Calculated properties

| compound | space group | functional | bulk modulus [GPa] |
|---|---|---|---|
| TiAlGe | Cmcm | r2SCAN | 118 |